Q: What does r2SCAN+rVV10 give for GaAs (110) (F-43m) grown on BaTiO3 (11-20) (R3m), coincidence cell 2?
A: The work of separation is 0.612 J/m², the shortest distance across is 1.80 Å and the interface dipole is 0.488 eV.